crystal	space group	system	method	remark	result
Au interstitial in a-Ru70Ta30	-	inserted into the largest voids, then relaxed, average over sites	r2SCAN meta-GGA	this method missed its lab check; a learned potential made the glass; single hops understate the barrier to diffusion	minimum single-hop barrier 1.96 eV
GaAlAs2 in the P-4m2 structure with 6.25% Te occupancy of the As sublattice (1.4×10²¹ cm⁻³)	-	ordered alloy, periodic dopants in charge state q = 0, undoped lattice parameters from r2SCAN, w/o SOC	TASK on r2SCAN geometries	not checked against measurements; the sampled k-points may miss some valleys	Fermi level relative to the conduction band minimum 0.576 eV
amorphous In-Ga-Zn oxide (In:Ga:Zn = 2:3:1)	-	In atom (bonded to 6 O at 2.09 to 2.36 Å), defect-free, quenched sample 3	HSE06 on r2SCAN geometries	such values missed their lab check, which had only other elements; a learned potential made the glass	indium-115 quadrupolar coupling C_Q -92 MHz
amorphous oxide with a metal composition of In:Ga:Zn = 1:4:1	-	Zn atom (bonded to 4 O; 3.71 Å from the defect) at interstitial H (charge -1; as H on metal; nearest metals Ga at 1.6 Å, Ga at 1.6 Å, Ga at 2.5 Å, Ga at 3.1 Å and Ga at 3.3 Å)	r2SCAN meta-GGA	not checked against measurements; a learned potential made the glass; usually not the lowest form at this charge; includes a lasting rearrangement of the glass; without the cell's charged background, about 0.2 eV higher per unit of positive charge; with the core hole its sign may differ	initial-state Zn 1s core-level shift (CLS) from the mean Zn binding energy in the defect-free film 0.34 eV; Zn 1s BE shift (initial state only, same atom, defective minus pristine) 0.06 eV
a-InZnO (In:Zn = 1:3)	-	O atom (bonded to 1 In and 3 Zn; 2.86 Å from the defect) at an O vacancy with one H 3.2 Å away (charge -1; as H on metal; the missing O was bonded to 4 Zn; the metals nearest to the vacant site are Zn at 1.5 Å, Zn at 1.6 Å, Zn at 2.0 Å, Zn at 2.7 Å and Zn at 3.2 Å)	r2SCAN meta-GGA	not checked against measurements; a learned potential made the glass; it may ionize in a larger cell; metals trap two of the electrons, and in HSE06 such forms are almost never as stable as charge +1; without the cell's charged background, about 0.2 eV higher per unit of positive charge; with the core hole its sign may differ	initial-state O 1s core-level shift (CLS) from the mean O binding energy in the defect-free film -0.21 eV; O 1s BE shift (initial state only, same atom, defective minus pristine) -0.21 eV
gaseous GeCl2(CO)	-	name: carbonyldichlorogermanium	ωB97M-V//ωB97X-D3(BJ)	-	Ge 4p contribution to the orbital occupied by the extra electron in the fragmented anion 85 %; Cl 3p contribution to the orbital occupied by the extra electron in the fragmented anion 12 %; square root of the mean-square radius of the fragmented anion's excess-electron orbital 1.9 Å
Ge(111) with a full layer of H, one on each top Ge atom	-	etch step (*Ge)3Ge(NH2) + HCl(g) → (*Ge)2GeCl(NH2) + *GeH (HCl breaking the Ge-Ge back bond), periodic surface cell, 1.25 nm² in area	r2SCAN+rVV10	-	r(Ge-Cl) at the TS, bond formed 3.12 Å; r(Ge-H) at the TS, bond formed 1.75 Å; r(Cl-H) at the TS, bond broken 2.00 Å; Ge-Ge interatomic distance at the saddle point, a bond the reaction breaks 2.93 Å; ω_imag at the TS, lower bound on its absolute value 405 cm⁻¹
Ag (silver)	#225	isolated 1.19 nm thick (111) slab, 5 atomic planes, ordered array of 6.9 F adatoms per nm² on the upper surface, at 300 K, current flow in the [10-1] direction	r2SCAN meta-GGA	not checked against measurements	conductance per unit width in the ballistic limit 10.0 G₀/nm; conductance per unit cross-section in the ballistic limit 0.654 ×10¹⁵ S/m²; conductance per unit cross section relative to bulk in the ballistic limit 0.720; conductivity normalised by its bulk value at the same constant τ 0.564; fraction of the adsorbate-free film's ballistic conductance along the same lattice direction 0.702
monoclinic HfO2	P21/c	Ba on Hf's site next to Nb on Hf's site, charge -2, spin 1/2, about C1 symmetry, nucleus: O with 3 Hf at 2.02 to 2.38 Å, 1 O at 2.32 Å and 1 Nb at 2.38 Å, 2.38 Å from the atom with the most spin	DD-PBE0 on HSE06 geometries	-	isotropic part of the ¹⁷O hyperfine tensor -0.76 MHz; A_dip(¹⁷O) (A∥ = A_iso + 2A_dip) -2.40 MHz; ¹⁷O CQ 1.64 MHz; local spin population from Voronoi analysis 0.023 electrons
the reactant complex of the gas-phase silylation RhCl3 + Si2Cl6 → Rh(SiCl3)Cl2 + SiCl4	-	singlet	PW6B95-D3(BJ)//ωB97X-D3(BJ)	not checked against measurements; a ground state's spin is unsure	ΔH(298 K) relative to separated reactants -75.6 kJ/mol
Co interstitial in a-Sc2O3	-	midgap Fermi level	PBEsol on r2SCAN geometries	not checked against measurements; a learned potential made the glass	preferred charge state 1 e
In on Si's site with added H near the interface of pseudomorphic Si0.75Ge0.25 on Si(001)	-	depth in Si = 3.4 Å, relative to interface 1	HSE06 hybrid DFT	one site in one model; not checked against measurements	energy released on binding a free H atom, with the defect in charge state 0 both before and after 2.25 eV; energy released on binding a free H atom when EF lies at the top of the Si0.75Ge0.25 valence band 2.12 eV; energy gain on capture of a neutral H atom from vacuum (Fermi level at the centre of the Si0.75Ge0.25 gap, positive if exothermic) 1.67 eV; binding energy relative to an isolated H atom with the Fermi level at the conduction band minimum of Si0.75Ge0.25 (positive = bound) 1.21 eV
VN	P-6m2	interstitial Zn	optB86b-vdW on r2SCAN geometries	not checked against measurements; a structure wasn't relaxed in its final electronic state	E_sol(Zn) vs. bulk Zn 9.73 eV
AlH–acac bond cleavage in AlH(acac)*, leaving AlH* and acac*, on Pt(111)	-	acac: acetylacetonate	harmonic transition-state theory on optB88-vdW//rev-vdW-DF2	the same calculation in rev-vdW-DF2 missed its lab check on barriers; DFT didn't follow the whole path	base-10 logarithm of the per-site reverse rate constant in s⁻¹ at 300 °C and unit coverages 12.9
a-InGaO (In:Ga = 1:2)	-	In atom (bonded to 5 O; 3.49 Å from the defect) at interstitial H (charge -1; as H on metal; nearest metals Ga at 1.7 Å, In at 2.1 Å, Ga at 2.5 Å, Ga at 3.1 Å and Ga at 3.4 Å)	r2SCAN meta-GGA	not checked against measurements; a learned potential made the glass; usually not the lowest form at this charge; without the cell's charged background, about 0.2 eV higher per unit of positive charge; with the core hole its sign may differ	initial-state In 1s core-level shift (CLS) from the mean In binding energy in the defect-free film 0.04 eV; In 1s BE shift (initial state only, same atom, defective minus pristine) -0.02 eV
amorphous Ga2O3	-	Ga atom (bonded to 5 O; 3.32 Å from the defect) at an O vacancy (charge 0; the missing O was bonded to 3 Ga; nearest metals Ga at 2.1 Å, Ga at 2.1 Å, Ga at 2.3 Å, Ga at 3.0 Å and Ga at 3.2 Å)	HSE06 on r2SCAN geometries	such values missed their lab check; a learned potential made the glass	⁷¹Ga NMR quadrupolar coupling parameter C_Q 17.8 MHz